First-principles data

diamond cubic Si in Fd-3m, Se on Si's site next to Sn on Si's site, charge +1, spin 1/2, about C3v symmetry, nucleus: Si with 4 Si at 2.35 to 2.36 Å, 5.81 Å from the atom with the most spin, mean of 3 alike / DD-PBE0 on HSE06 geometries (remark: probably depends on the cell's size) / atomic spin population (Voronoi partitioning): 0.005 electrons
monoclinic hafnium(IV) oxide, Al–In defect pair (Al(Hf)–In(Hf)), charge -1, spin 1/2, about C1 symmetry, nucleus: Hf with 7 O at 2.07 to 2.21 Å, 3.13 Å from the atom with the most spin / PBEsol on HSE06 geometries (remark: this charge is never the stable one) / atomic spin population (Voronoi partitioning): -0.003 electrons
4H-carborundum in P6_3mc, #186, B–Sc defect pair (B(C)–Sc(Si)), 4H polytype, charge -1, spin 1/2, on the hexagonal site of C and the quasi-cubic site of Si, about Cs symmetry, nucleus: Si with 4 C at 1.86 to 1.89 Å, 4.52 Å from the atom with the most spin, mean of 2 alike / DD-PBE0 on HSE06 geometries / atomic spin population (Voronoi partitioning): 0.012 electrons
hexagonal lanthanum sesquioxide in P-3m1, #164, Ti on the La site, charge +2, spin 1/2, about Cs symmetry, nucleus: La with 7 O at 2.33 to 2.76 Å, 2.76 Å from the atom with the most spin, mean of 2 alike / r2SCAN on HSE06 geometries / atomic spin population (Voronoi partitioning): -0.005 electrons